| Compound | Method | Nearest surface Ru distance from adsorbate C [Å] | Nearest surface Ru distance from adsorbate O [Å] | Longest intra-adsorbate C-C bond length [Å] | Carbon–oxygen bond length in the adsorbate [Å] |
|---|---|---|---|---|---|
| cyclo-C(CH₂CH₂)CH(O)CHCHCHCH adsorbed on Ru(10-15) | rev-vdW-DF2 | 2.09 | 2.11 | 1.53 | 1.45 |